(100)-oriented AuCo2Zr2 surface (P4/mbm), slab thickness = 10.3 Å
functional: HSE
computed band gap: 0.00 eV

(110)-oriented ordered Hf0.5Ti0.5Se2 surface (Imma), slab thickness = 12.9 Å
functional: HISS
computed band gap: 0.96 eV

CdI2 (R-3m), sheet, 2 layers
functional: HISS
computed band gap: 3.72 eV
experiment: bulk CdI2 (phase not stated): band gap 3.5 eV

(11-20)-oriented BiSnTi4N2 surface (P-6m2), slab thickness = 8.0 Å
functional: GGA-PBEsol
computed band gap: 0.00 eV